First-principles data

amorphous Hf0.5Zr0.5O2 on amorphous SiO2, Zr atom (bonded to 6 O at 2.03 to 2.63 Å; 4.4 Å from the defect's centre; 6.0 Å into the amorphous Hf0.5Zr0.5O2 from the interface) at interstitial H (charge +1; 4.6 Å into the amorphous Hf0.5Zr0.5O2 from the interface) in a stack by r2SCAN ΔSCF on HSE06 geometries (remark: atoms' shifts narrowly missed their lab check; one small model of the interface) -> Zr 3d binding energy shift with respect to the same atom without the defect 0.19 eV
a-ZrO2/a-Al2O3 stack, Zr atom (bonded to 5 O at 2.02 to 2.13 Å; 3.6 Å from the defect's centre; 0.8 Å into the amorphous ZrO2 from the interface) at an O vacancy (charge 0; 4.1 Å into the amorphous ZrO2 from the interface) in a stack by r2SCAN ΔSCF on HSE06 geometries (remark: atoms' shifts narrowly missed their lab check; one small model of the interface; includes a wider rearrangement of the stack) -> Zr 3d binding energy shift with respect to the same atom without the defect -0.46 eV